Computed values

amorphous SiO2 with 4.1 OH per nm², reaction CCTBA → Co2(CO)5(C6H10)* + CO (CCTBA = dicobalt hexacarbonyl tert-butylacetylene), 1.45 nm² cell
functional: rev-vdW-DF2//r2SCAN+rVV10
remark: r2SCAN+rVV10 missed its lab check on barriers; an approximate top, which may be no true saddle; an unconfirmed saddle; one patch of a glass that a learned potential made; the saddle may be that of another motion; the slab has a lower form
apparent activation energy relative to the separated reactants: 0.68 eV

pristine W(110), reaction Hf(NMe2)4 → C8H23HfN4* + H* (by C-H scission; Hf(NMe2)4 = tetrakis(dimethylamido)hafnium) at a full inhibitor layer of pinacolborane (bound by HBpin → BC6H12O2* + ½ H2; 2.7 per nm²), less one molecule per cell,, surface cell area 1.48 nm², p = 10 Pa
functional: transition-state theory on r2SCAN+rVV10
remark: not checked against measurements; assumes that the H is carried off; other bonds change too; with estimated vibrations
log10 of the net turnover frequency in s⁻¹ at 150 °C, neglecting competing reactions: 0.9
log10 of the net turnover frequency in s⁻¹ at 250 °C, neglecting competing reactions: -0.6
log10 of the net turnover frequency in s⁻¹ at 350 °C, neglecting competing reactions: -1.5

Si0.5Ge0.5(100)-(2×1) slab with one H adsorbed on each atom of the surface dimers, B2H6 adsorbed, 1.22 nm² supercell
functional: optB88-vdW//r2SCAN+rVV10
remark: not checked against measurements; one random arrangement of the alloy
adsorption energy of the intact molecule, negative when bound: -0.28 eV

TiN (100), bare, WOCl4 adsorbed on a full inhibitor layer of aniline (bound by aniline → C6H6N* + ½ H2; 4.5 per nm²), 1.78 nm² supercell
functional: transition-state theory on r2SCAN+rVV10
remark: not checked against measurements; the adsorbed precursor is ionized, so this holds only at about one per cell; with estimated vibrations
Arrhenius activation energy E_a,des for desorption of the intact molecule, T = 400 °C: 0.83 eV
log10 of the desorption prefactor of the molecularly adsorbed species in s⁻¹ at 400 °C: 16.7
log10 k_des (k_des in s⁻¹) for desorption of the intact molecule at 250 °C: 8.7
log10 k_des (k_des in s⁻¹) for desorption of the intact molecule at 400 °C: 10.5
log10 k_des (k_des in s⁻¹) for desorption of the intact molecule at 550 °C: 11.6

pristine Ru(0001), reaction Co(CO)3(NO) → Co(CO)3* + NO* at a full inhibitor layer of (dimethylamino)trimethylsilane (bound by SiMe3(NMe2) → SiC5H14N* + ½ H2; 1.9 per nm²), surface cell area 1.57 nm², p = 10 Pa
functional: transition-state theory on optB88-vdW//r2SCAN+rVV10
remark: not checked against measurements; from a constrained structure, not a true saddle; the inhibitors move aside, over an unknown barrier; the rate leaves out the wait in a deeper state, so may be far too fast; the top may be a constrained point on the way into the layer; with estimated vibrations
decadic logarithm of the rate coefficient in s⁻¹ for reaction out of the adsorbed state at 250 °C: 5.2

amorphous HfO2 film surface with an areal OH density of 6.7/nm², reaction O-H* + HfCl4 → O-HfCl3* + HCl at a full inhibitor layer of FC6H4NH2 (bound by FC6H4NH2 + OH* → C6H5NF* + H2O; 3.3 per nm²), less one molecule per cell,, surface cell area 1.19 nm², p = 10 Pa
functional: transition-state theory on rev-vdW-DF2//r2SCAN+rVV10
remark: not checked against measurements; one patch of a glass that a learned potential made; with estimated vibrations
Arrhenius activation energy of the reaction from the adsorbed state at 250 °C: 1.60 eV
decadic logarithm of the rate coefficient in s⁻¹ for reaction out of the adsorbed state at 250 °C: -2.3
log10 of the reverse rate constant in s⁻¹ at 250 °C: 8.0
log10 γ (γ = reaction probability per collision) at 250 °C: 0.0

bare Ru(0001) versus 4H-SiC(0001), with one H on each top Si atom, initial uptake of tricarbonyl(trimethylenemethane)ruthenium with no inhibitor, precursor at 10 Pa
functional: transition-state theory on r2SCAN+rVV10 (no better than guessing on published processes)
remark: this method missed its lab check on sticking probabilities; first steps on ideal surfaces, not a film's selectivity; this approach missed its lab check on selectivity; uptake on Ru(0001) may be too high
common logarithm of the uptake-rate ratio Ru(0001)/H-terminated SiC at 150 °C: 22.9
common logarithm of the uptake-rate ratio Ru(0001)/H-terminated SiC at 250 °C: 19.1
common logarithm of the uptake-rate ratio Ru(0001)/H-terminated SiC at 350 °C: 16.4

amorphous Al2O3 film surface with an areal OH density of 7.2/nm², MoF6 adsorbed on a full inhibitor layer of acetic acid (bound by AcOH + OH* → C2H3O2* + H2O; 5.4 per nm²), surface cell area 1.11 nm², p = 10 Pa
functional: transition-state theory on r2SCAN+rVV10
remark: not checked against measurements; one patch of a glass that a learned potential made; the inhibitors move aside, over an unknown barrier; the reference layer relaxed to a lower form; the slab has a lower form; with estimated vibrations
base-10 logarithm of the equilibrium fractional coverage of the intact adsorbate at 400 °C, without reactions: -9.2

bare C54-TiSi2(001), H2 adsorbed on a full inhibitor layer of pyridine (bound by pyridine → C5H4N* + H*; 3.8 per nm²), 1.57 nm² cell
functional: rev-vdW-DF2//r2SCAN+rVV10
remark: r2SCAN+rVV10 missed its lab check on layers' densities and losses; the slab has a lower form
adsorption energy of the intact molecule, negative when bound: -0.14 eV

pristine Cu(111), reaction Ir(MeCp)(chd) → Ir(chd)* + MeCp* (Ir(MeCp)(chd) = (1,3-cyclohexadiene)(methylcyclopentadienyl)iridium) at a full inhibitor layer of aniline (bound by aniline → C6H6N* + ½ H2; 5.4 per nm²), surface cell area 1.48 nm², p = 10 Pa
functional: transition-state theory on optB88-vdW//r2SCAN+rVV10
remark: not checked against measurements; a surface atom is drawn up, over an unknown barrier; from a constrained structure, not a true saddle; with estimated vibrations
decadic logarithm of the rate coefficient in s⁻¹ for reaction out of the adsorbed state at 250 °C: -17.4

pristine Mo(110), H2 adsorbed on a full inhibitor layer of N,N-dimethylaniline (bound by PhNMe2 → C8H10N* + ½ H2; 2.0 per nm²), 1.54 nm² supercell
functional: transition-state theory on r2SCAN+rVV10
remark: this method missed its lab check on layers' densities and losses
log10 of the desorption prefactor of the molecularly adsorbed species in s⁻¹ at 250 °C: 12.2
log10 k_des (k_des in s⁻¹) for desorption of the intact molecule at 150 °C: 12.5
log10 k_des (k_des in s⁻¹) for desorption of the intact molecule at 250 °C: 12.5
log10 k_des (k_des in s⁻¹) for desorption of the intact molecule at 350 °C: 12.4
log10 k_des (k_des in s⁻¹) for desorption of the intact molecule at 450 °C: 12.4

model native oxide of Mo: a-MoO3, 4.1 OH nm⁻², reaction O-H* + Ru(EtCp)2 → O-Ru(EtCp)* + EtCpH (Ru(EtCp)2 = bis(ethylcyclopentadienyl)ruthenium) at a full inhibitor layer of (dimethylamino)trimethylsilane (bound by SiMe3(NMe2) + H* → SiC3H9* + C2H7N; 2.7 per nm²), less one molecule per cell,, surface cell area 1.46 nm², p = 10 Pa
functional: transition-state theory on optB88-vdW//r2SCAN+rVV10
remark: not checked against measurements; a lower path may exist; from a constrained structure, not a true saddle; one patch of a glass that a learned potential made; with estimated vibrations
log10 of the net turnover frequency in s⁻¹ at 150 °C, neglecting competing reactions: -14.3
log10 of the net turnover frequency in s⁻¹ at 250 °C, neglecting competing reactions: -9.7
log10 of the net turnover frequency in s⁻¹ at 350 °C, neglecting competing reactions: -8.3

Si(100)-(2×1), with one NH2 and one H on each dimer, and every NH2 on the same side of the row, reaction N-H* + Hf(MeCp)2Me(OMe) → N-Hf(MeCp)2(OMe)* + CH4 (Hf(MeCp)2Me(OMe) = methoxo(methyl)bis(methylcyclopentadienyl)hafnium), 1.18 nm² cell
functional: rev-vdW-DF2//r2SCAN+rVV10
remark: not checked against measurements
reaction energy with the products still adsorbed, referenced to the separated reactants: -1.54 eV
reaction energy from the separated reactants to the separated products: -1.47 eV
product desorption energy: 0.07 eV

H-terminated Ge(100)-(2×1), one H per surface dimer atom, AsH3 adsorbed, 1.28 nm² supercell
functional: r2SCAN+rVV10
dipole moment change per cell upon adsorption (positive end outward = positive): 0.03 e Å
ZPE correction to the adsorption energy: 0.03 eV
entropy of adsorption in the harmonic approximation at 250 °C and 1 bar: -119 J/(mol K)

amorphous WO3 with 4.1 OH/nm² (model of the native oxide on W), reaction C2H3O2* + H2 → AcOH + H* at a full inhibitor layer of acetic acid (bound by AcOH + OH* → C2H3O2* + H2O; 3.4 per nm²), surface cell area 1.46 nm², p = 10 Pa
functional: transition-state theory on ωB97M-V//r2SCAN+rVV10
remark: r2SCAN+rVV10 missed its lab check on layers' densities and losses; from a constrained structure, not a true saddle; one patch of a glass that a learned potential made; the reference surface relaxed to a lower form; with estimated vibrations
Arrhenius activation energy of the reaction from the adsorbed state at 250 °C: 1.17 eV
decadic logarithm of the rate coefficient in s⁻¹ for reaction out of the adsorbed state at 250 °C: 0.4
log10 γ (γ = reaction probability per collision) at 250 °C: -11.9

disordered RuO2 on Ru(0001) with an OH density of 3.8 nm⁻² (ruthenium native-oxide model), reaction [C5H5N]* + Ru(tmm)(CO)3 → [C5H5N]Ru(tmm)(CO)2* + CO (Ru(tmm)(CO)3 = tricarbonyl(trimethylenemethane)ruthenium) at a full inhibitor layer of pyridine (bound by pyridine → pyridine*; 1.9 per nm²), surface cell area 1.57 nm², p = 10 Pa
functional: transition-state theory on rev-vdW-DF2//r2SCAN+rVV10
remark: not checked against measurements; an upper limit; from a constrained structure, not a true saddle; its electronic state is in doubt; one patch of a glass that a learned potential made; other bonds change too; the reference layer relaxed to a lower form; the true top may be higher; with estimated vibrations
decadic logarithm of the rate coefficient in s⁻¹ for reaction out of the adsorbed state at 250 °C: -14.2

pristine Pt(111), tricarbonyl(trimethylenemethane)ruthenium adsorbed on a full inhibitor layer of pyridine (bound by pyridine → C5H4N* + ½ H2; 4.2 per nm²), less one molecule per cell,, 1.67 nm² supercell
functional: optB88-vdW//r2SCAN+rVV10
remark: not checked against measurements; it binds more strongly between the inhibitors
adsorption energy of the intact molecule, negative when bound: -0.72 eV

hydroxylated monoclinic ZrO2(-111), with 4.5 bridging OH per nm², carrying the product of O-H* + MoCp2H2 → O-MoH2(C5H5)* + CpH, reaction MoH2(C5H5)* + H2 → MoH3* + CpH, 1.33 nm² supercell
functional: ωB97M-V//r2SCAN+rVV10
remark: not checked against measurements
reaction energy with the products still adsorbed, referenced to the separated reactants: 0.34 eV
reaction energy from the separated reactants to the separated products: 1.66 eV
product desorption energy: 1.33 eV

a-Si3N4 with 4.3 F/nm² and 4.3 NH/nm², reaction Hf(OtBu)4 → Hf(OtBu)3* + OtBu* (opening one of the surface's Si-N bonds; Hf(OtBu)4 = tetrakis(tert-butoxo)hafnium), 1.16 nm² supercell
functional: HSE06-D3(BJ)//r2SCAN+rVV10
remark: not checked against measurements; its edge-sharing tetrahedra may be unusually reactive; one patch of a glass that a learned potential made; the slab has a lower form
reaction energy with the products still adsorbed, referenced to the separated reactants: -1.07 eV